Computed values

crystal & space group & theory & mean Hg–neighbor distance (14 nearest neighbors) [angstrom] \\
\hline
Nb6Ag3Hg & Amm2 & r2SCAN & 3.070 \\